Calculated properties

formula  space group  method  result
NpSi3  P4/mmm  PBEsol+SOC  near-Fermi-level density of states (DOS, window half-width ≈ 0.4 eV) 0.986 states/eV per atom; highest spin magnetic moment among all atomic sites 1.321 Bohr magnetons; maximum absolute local orbital moment 1.099 Bohr magnetons
VAl12  Im-3  PBEsol  near-Fermi-level density of states (DOS, window half-width ≈ 0.4 eV) 0.542 states/eV per atom